{"formula": "wurtzite AlN(0001) film sandwiched between O-terminated RuO2(100) electrodes under short-circuit conditions", "case": "8 cation planes thick, rutile RuO2 strained to fit the film, single domain, planes counted from the interface that the polarization points away from", "xc": "r2SCAN+rVV10", "remark": "not checked against measurements; an electrode reconstructed; an interface reacted", "DOS at the Fermi level in cation layer 1 [per eV per cation]": 0.0059, "DOS at the Fermi level in cation layer 2 [per eV per cation]": 0.00069, "DOS at the Fermi level in cation layer 3 [per eV per cation]": 9.3e-05, "DOS at the Fermi level in cation layer 4 [per eV per cation]": 1.2e-05, "DOS at the Fermi level in cation layer 5 [per eV per cation]": 1.2e-05, "DOS at the Fermi level in cation layer 6 [per eV per cation]": 9.2e-05}
{"formula": "Si-substituted Pca2₁ HfO2, 6.25% of cation sites", "case": "uniform switching with polar-spacer interchange, (111) film, ε_biax = 0%, one quasirandom Hf30Si2O64 cell", "xc": "DFT (PBEsol)", "remark": "not checked against measurements; another path to the same state is lower", "polarization reversal barrier [meV per formula unit]": 38.5}
{"formula": "gas-phase DEA reaction SiH2=NH + e⁻ → SiHNH + H⁻", "case": "parent molecule: silanimine", "xc": "PBE0-D3(BJ)//ωB97X-D3(BJ)", "remark": "not checked against measurements", "thermochemical onset at 0 K [eV]": 2.65}
{"formula": "a-InGaZnO4", "case": "In atom (bonded to 6 O; 3.65 Å from the defect) at an O vacancy (charge +2; the missing O was bonded to 1 In, 1 Ga and 1 Zn; nearest metals Zn at 2.3 Å, In at 2.6 Å, Ga at 2.7 Å, Zn at 3.2 Å and In at 3.4 Å)", "xc": "HSE06 on r2SCAN geometries", "remark": "such values missed their lab check, which had only other elements; a learned potential made the glass", "¹¹⁵In nuclear quadrupole coupling constant (C_Q) [MHz]": -138}
{"formula": "SiMe3(NHSiMe3) adsorbed on α-cristobalite SiO2(101) with 2.4 OSiMe3 and 2.4 OH per nm²", "case": "not dissociated, surface concentration 0.61E14 cm-2", "xc": "r2SCAN+rVV10", "remark": "one of several forms of this termination", "shortest nonbonded H···H distance between adsorbate and surface [Å]": 2.28}
{"formula": "amorphous phase of In-Ga-Zn-O with 2:1:2 cation stoichiometry", "case": "O atom (neighbours Ga at 1.87 Å (which has 3 O), Zn at 2.06 Å (4 O), In at 2.17 Å (5 O), Zn at 2.24 Å (4 O); 3.23 Å from the defect) at an O vacancy (charge +1; the missing O was bonded to 2 Ga and 1 Zn; nearest metals Ga at 1.6 Å, Zn at 2.2 Å, Ga at 2.7 Å, Zn at 2.9 Å and Ga at 3.4 Å)", "xc": "LAK on r2SCAN geometries", "remark": "a learned potential made the glass; this form is never the stable one in HSE06", "site-projected s spin magnetisation (PAW sphere) [electrons]": 0.003, "p-orbital spin population in the atom's PAW sphere [electrons]": 0.050}
{"formula": "one Ta atom on free-standing monolayer 1H-NbS2 with one S vacancy in the upper face", "xc": "r2SCAN+rVV10 on rev-vdW-DF2 geometries", "remark": "this method missed its lab check; noisy, as this method makes the sheet falsely magnetic", "Eb at the lowest-energy site, relative to the free atom (positive = bound) [eV]": 7.32, "saddle-point energy for permeation relative to the free atom [eV]": -5.47, "energy of the lowest-energy site referenced to the adatom on the pristine sheet [eV]": 0.10, "energy relative to an adatom on the pristine sheet at the transition state for passing through [eV]": 1.96}
{"formula": "Cl substituting for Sc at the Σ3 (112)[1-10] symmetric tilt grain boundary in L12 Al3Sc", "case": "solute coverage 1.22 atoms/nm²", "xc": "LAK + Landauer transport", "remark": "the same calculation in r2SCAN missed its lab check on pure metals' clean boundaries; may not be converged", "excess specific resistance relative to the clean boundary [fΩ m²]": 0.16, "resistance–area product (RA) [fΩ m²]": 1.94, "mean probability of electron backscattering at the interface [%]": 52.1, "conductance per area from the Landauer formula [×10¹⁵ S/m²]": 0.2687}
{"formula": "amorphous In-Ga-Zn oxide (In:Ga:Zn = 5:1:6)", "case": "Zn atom (bonded to 4 O; 3.50 Å from the defect) at an O vacancy holding two H (charge 0; as two H on metals; the missing O was bonded to 2 In and 1 Ga; nearest metals Ga at 1.8 Å, In at 2.1 Å, Zn at 3.0 Å, In at 3.2 Å and Zn at 3.4 Å)", "xc": "LAK on r2SCAN geometries", "remark": "such values missed their lab check; a learned potential made the glass; includes a lasting rearrangement of the glass", "QCC C_Q for Zn-67 [MHz]": -20.1}
{"formula": "dissociation step H2(a) → 2 H(a) over Rh(111) with a Cp ligand density of 1.3 nm⁻²", "case": "A = 1.57 nm²", "xc": "RPBE//rev-vdW-DF2", "Ea,rev (from separately adsorbed products) [eV]": 0.61, "ETS − E(gas-phase reactant) [eV]": -0.13}
{"formula": "gas-phase dissociative ionization e⁻ + ScCl2(OEt) → ScCl(OEt) + Cl⁺ + 2 e⁻", "xc": "B2GP-PLYP-D3(BJ)//ωB97X-D3(BJ)", "remark": "not checked against measurements", "thermochemical onset at 0 K [eV]": 18.16}
{"formula": "TiAlN2 (titanium aluminum nitride)", "sg": "I4_1/amd, #141", "case": "silicon interstitial defect, alloy with an ordered atomic arrangement", "xc": "PBEsol on r2SCAN geometries", "remark": "not checked against measurements; a lower, disordered structure isn't counted", "heat of solution of Si from bulk silicon [eV]": 8.89}